{"formula": "initially clean GaAs(110) after adsorption of 22.2 F atoms per nm²", "case": "1.35 nm^2 surface supercell", "xc": "r2SCAN+rVV10", "remark": "a rebuilt layer, which a real surface needn't reach; from a provisional projection", "average ICOHP of the F-Ga bonds for added F coordinated to 2 Ga [eV]": -4.41, "mean ICOBI per F–Ga bond, added F with 2 Ga neighbors": 0.39}